Calculated properties

Task: estimate the PBEsol result for orthorhombic FeWCoNi in Cmme.
Answer: average bond length from Fe to its 12 closest atoms 2.534 Å